bare TiN(100), Mo(CO)6 adsorbed on a full inhibitor layer of iodoethane (bound by EtI → C2H5* + I*; 1.7 per nm²), less one molecule per cell,, 1.78 nm² cell / transition-state theory on rev-vdW-DF2//r2SCAN+rVV10 (remark: not checked against measurements; its electronic state is in doubt; with estimated vibrations) / Arrhenius E_des for intact molecular desorption at 250 °C: 0.98 eV / 150 °C rate constant for desorption as the intact molecule, as log10(k/s⁻¹): 7.2 / 250 °C rate constant for desorption as the intact molecule, as log10(k/s⁻¹): 9.5 / 350 °C rate constant for desorption as the intact molecule, as log10(k/s⁻¹): 11.0
amorphous HfO2 with 6.7 OH/nm², tetrakis(dimethylamido)hafnium adsorbed on a full inhibitor layer of acetic acid (bound by AcOH + OH* → C2H3O2* + H2O; 6.7 per nm²), less one molecule per cell,, supercell area of 1.19 nm² / HSE06-D3(BJ)//r2SCAN+rVV10 (remark: not checked against measurements; one patch of a glass that a learned potential made) / energy of molecular adsorption, with negative values meaning bound: -1.03 eV
pristine Ru(0001), reaction MoO2(acac)2 → C10H13MoO6* + H* (by C-H scission; MoO2(acac)2 = bis(acetylacetonato)dioxomolybdenum), supercell area of 1.57 nm² / rev-vdW-DF2//r2SCAN+rVV10 (remark: r2SCAN+rVV10 missed its lab check on barriers; a bond of the adsorbed molecule is much longer than in the gas; a structure isn't fully relaxed) / activation barrier relative to the adsorbed state: 0.13 eV
pristine W(110), reaction MoCl5 → MoCl4* + Cl* at a full inhibitor layer of phenol (bound by phenol → C6H5O* + ½ H2; 2.7 per nm²), less one molecule per cell,, surface cell area 1.48 nm², p = 10 Pa / transition-state theory on r2SCAN+rVV10 (remark: not checked against measurements; with estimated vibrations) / log₁₀ of the net reaction rate per surface site (s⁻¹) at 250 °C, side reactions ignored: 4.1 / log₁₀ of the net reaction rate per surface site (s⁻¹) at 400 °C, side reactions ignored: 4.1 / log₁₀ of the net reaction rate per surface site (s⁻¹) at 550 °C, side reactions ignored: 4.0
amorphous SiO2 with 4.1 OH/nm², Mo(CO)6 adsorbed on a full inhibitor layer of octylphosphonic acid (bound by OctPO3H2 + OH* → PC8H18O3* + H2O; 4.1 per nm²), supercell area of 1.45 nm² / optB88-vdW//r2SCAN+rVV10 (remark: not checked against measurements; one patch of a glass that a learned potential made; the slab has a lower form) / energy of molecular adsorption, with negative values meaning bound: -0.69 eV
pristine Cu(111), reaction TiBr4 → TiBr3* + Br* at a full inhibitor layer of aniline (bound by aniline → C6H6N* + ½ H2; 5.4 per nm²), supercell area of 1.48 nm² / optB88-vdW//r2SCAN+rVV10 (remark: not checked against measurements; a surface atom is drawn up, over an unknown barrier; the inhibitors move aside, over an unknown barrier; the top may be a constrained point on the way into the layer; the top of the way in, as none of the reaction's own was located) / ETS relative to the separated reactants: 2.52 eV / change in transition-state energy due to the inhibitor (inhibited − uninhibited, most favorable site on each): 3.73 eV